DFT results

Q: What does HSE06-D3(BJ)//r²SCAN+rVV10 with a ωB97M-V cluster correction give for the etch step (*Si)3Si• + CF4(g) → (*Si)3SiF + CF3(g) (the dangling bond taking F from CF4) on mono-F-terminated Si(111), one F per top-layer Si (surface area of 1.15 nm² per cell) (remark: not checked against measurements)?
A: The energy of adsorption before the reaction step (negative if bound) is -0.11 eV, the net reaction energy including product desorption, relative to the separated reactants is -0.10 eV, the reaction energy from the separated reactants to the adsorbed products, before desorption is -0.21 eV and the energy of the desorbed gaseous product relative to its adsorbed state is 0.11 eV.

Task: estimate the r²SCAN+rVV10 result for the reaction O-SiH2(NEt2)* + H2O → O-SiH2(OH)* + HNEt2 (co-reactant's ligand exchange; following O-H* + SiH2(NEt2)2 → O-SiH2(NEt2)* + HNEt2; the grafted Si is bonded to one O of the surface) on hydroxylated (101) surface of α-cristobalite SiO$_{2}$, 4.9 OH nm⁻², all single silanols (A = 1.63 nm² per surface cell) (remark: not checked against measurements).
Answer: energy of adsorption before reaction, with negative values for bound states -0.71 eV, overall reaction energy, from separated reactants to separated products -0.26 eV, reaction energy at the most stable site found, from separated reactants to separated products -0.49 eV, reaction energy from separated reactants to adsorbed products, before desorption -1.13 eV and energy needed to release the adsorbed product into the gas phase 0.88 eV

Task: estimate the RPBE//r²SCAN+rVV10 result for the reaction Si2H6(g) → Si2H5* + H* (dissociative adsorption) at the two atoms of one dimer (bare Si and bare Si) on clean Si0.5Ge0.5(001)-2×1, strained to the lattice of Si (−2.0%) (2.36 nm² cell) (remark: not checked against measurements; one random arrangement of the alloy).
Answer: energy of adsorption before reaction, with negative values for bound states 0.10 eV and ΔE$_{rxn}$ from the separated reactants to the product -1.50 eV